| Crystal | Symmetry | Functional | Result |
|---|---|---|---|
| Sn<sub>5</sub>RuSc<sub>10</sub>N | Cm | r2SCAN meta-GGA | density ρ 5.36 g/cm^3; E<sub>coh</sub> 4.83 eV/atom; Fermi-level density of states 0.386 per eV per atom |
| Tc<sub>2</sub>Nb<sub>2</sub>Sc | I4/mmm | r2SCAN meta-GGA | density ρ 8.39 g/cm^3; energy above the convex hull of competing phases 10 meV/atom; E<sub>coh</sub> 6.23 eV/atom; Fermi-level density of states 0.62 per eV per atom |
| Ga<sub>7</sub>Ir<sub>8</sub>Mg | Pm-3m | r2SCAN meta-GGA | density ρ 15.36 g/cm^3; energy above the convex hull of competing phases 3 meV/atom; E<sub>coh</sub> 5.40 eV/atom; Fermi-level density of states 0.16 per eV per atom |
| MnHfP | Pnma | r2SCAN meta-GGA | density ρ 10.23 g/cm^3; energy above the convex hull of competing phases -86 meV/atom; E<sub>coh</sub> 5.37 eV/atom; Fermi-level density of states 0.21 per eV per atom |